Computed values

Formula; System; Functional; Remark; Energy change on desorption of the etch product [eV]
fluorinated monoclinic HfO2(-111), with 18.3 F per nm²; "reaction Hf(Me2amd)* + 3 F* → Hf vacancy + HfF3(Me2amd)(g) (Me2amd = N,N'-dimethylacetamidinate) at a top Hf atom (originally bonded to 6 F; already out on the surface, 6.3 Å from its lattice site), in a rebuilt form of the surface, 1.31 nm² cell"; ωB97M-V//r2SCAN+rVV10; "not checked against measurements; the surface has many rebuilt forms, and lower ones may exist; the surface is metastable, as it has a lower form"; 2.75